Calculations on Ti₂NbSe₃Te₃ in #156 (on the lattice of Hf2NbSe3Te3) with v2-sregTM yield a mean density of states in a window of roughly ±0.2 eV centred on E_F of 0.626 states/eV per atom.